cubic GaP, ε_[110] = +2%, uniaxial
functional: PBE0@PBE
computed E_gap: 2.70 eV
expt.: unstrained GaP (zincblende, F-43m): band gap 2.3 eV (300 K)